Computed values

Within ωB97M-V//ωB97X-D3(BJ), gaseous RhMe(CO) (name: carbonyl(methyl)rhodium) is found to have a lowest-energy spin multiplicity of 1. The H_i-B_Ga associate in wurtzite GaN (charge +1, Cs symmetry, local vibrational mode: the 7th highest of 13) was studied in r2SCAN (remark: may lie within the host's longitudinal optical band), where its harmonic vibrational wavenumber equals 757 cm-1 and its harmonic LVM frequency for ¹⁰B instead of ¹¹B at the defect B site equals 777 cm-1. A Cr_In center in ZnInGaO4 [R3m, #160] (ordered structure, neutral defect, 3 unpaired electrons, defect concentration 1 × 10²⁰ cm⁻³, directionally averaged) was studied in PBEsol (partly with r2SCAN force constants) + T-matrix and Boltzmann transport (remark: the same calculation in r2SCAN missed its lab check; leaves out scattering by the defect's spin or reorientation; the real, disordered material conducts heat much less well), where its k_L (T = 300 K, boundary scattering length 20 nm) equals 5.13 W m⁻¹ K⁻¹, its k_L (T = 300 K, boundary scattering length 100 nm) equals 9.06 W m⁻¹ K⁻¹ and its k_L (T = 300 K, boundary scattering length 1000 nm) equals 15.4 W m⁻¹ K⁻¹. the PO⁺ + F + 2e⁻ channel in electron ionization of gaseous POF was studied in B2GP-PLYP-D3(BJ)//ωB97X-D3(BJ) (remark: not checked against measurements), where its minimum energy thermochemically required for the reaction at 0 K equals 13.90 eV. Within scalar-relativistic r2SCAN, a pair of neutral Cd and Ba atoms in vacuum (lowest state identified, atoms colliding head-on, vs. initial relative kinetic energy) (remark: not checked against measurements) is found to have a r_min(E = 1000 eV) of 0.734 Å and a r_min(E = 3000 eV) of 0.530 Å. the reaction [Cu(H2O)4]⁺ + NH2OH ⇌ [Cu(NH2OH)(H2O)3]⁺ + H2O in aqueous solution (ligand, in any protonation state: hydroxylamine) was studied in DLPNO-CCSD(T)/CBS//B3LYP-D4 plus ωB97M-V/SMD solvation with no outer waters (remark: the same calculation in ωB97M-V/SMD missed its lab check; the method's mean absolute error on like measurements is 9.5 log units), where its log10 of the complex formation constant at 25 °C equals 6.2. Within rev-vdW-DF2//r2SCAN+rVV10, the etch step (*Si)2(*SiCl)SiCl + HCl(g) → (*Si)(*SiCl)SiCl2 + *SiH (HCl breaking the Si-Si back bond; biaxially strained by -2%) on Si(100)-(2×1), with one Cl on each dimer atom (1.14 nm² cell) (remark: r2SCAN+rVV10 missed its lab check on barriers; a higher saddle may lie on the way; a lower path may exist) is found to have an energy barrier from the adsorbed reactants to the transition state of 1.67 eV, a ΔE_TS vs. isolated reactants of 1.52 eV, a backward activation energy E_a,b of 1.25 eV and an effective activation energy E_a,eff (greatest rise from any state to any later state) of 1.67 eV. gaseous InMe2(nPr) (name: dimethyl(propyl)indium) was studied in ωB97M-V//ωB97X-D3(BJ) (remark: not checked against measurements), where its vertical ionisation energy (VIE) equals 8.59 eV, its adiabatic ionisation potential (AIP) equals 7.56 eV, its EA_adiab equals 0.24 eV and its VDE (anion) equals 0.97 eV. Butylphosphonic acid adsorbed on hydroxylated monoclinic ZrO2(-111), with 4.5 bridging OH per nm² (1.33 nm² cell) was studied in rev-vdW-DF2//r2SCAN+rVV10 (remark: not checked against measurements; includes a rearrangement of the surface), where its adsorption energy of the intact molecule, negative when bound equals -2.23 eV. The γ-line for a rigid shift of 1/3[1-100] on the (0001) plane of AlN [P63mc, #186] (glide set, hole-doped to 2×10²⁰ h⁺/cm³) was studied in HSE06 on r2SCAN geometries (remark: not checked against measurements), where its unstable stacking energy, atoms relaxed only perpendicular to the fault plane equals 2394 mJ/m² and its γ-surface energy at the full slip vector, atoms relaxed only perpendicular to the slip plane equals 229 mJ/m². Within r2SCAN+rVV10, octafluorocyclobutane adsorbed on TiN(111), with a full layer of O in the places of the next N (molecularly adsorbed at 1.08 per nm²) (remark: an idealized termination) is found to have a deformation energy of the surface of 0.00 eV, an E(adsorbate in adsorbed geometry) − E(relaxed free adsorbate) of 0.01 eV, an interaction energy between the deformed adsorbate and the deformed surface of -0.43 eV and a nonlocal dispersion contribution to the adsorption energy of -0.33 eV. Within r2SCAN+rVV10, the reaction O-H* + InMe3 → O-InMe2* + CH4 (first ligand exchange) on amorphous SiO2 with 4.1 OH per nm² (1.45 nm² cell) (remark: not checked against measurements; one patch of a glass that a learned potential made) is found to have a reactant E_ad (negative for exothermic adsorption) of -0.84 eV, a ΔE from infinitely separated reactants to infinitely separated products of -1.94 eV, a reaction energy from isolated reactants to adsorbed products (before desorption) of -2.04 eV and a volatile by-product desorption energy of 0.10 eV.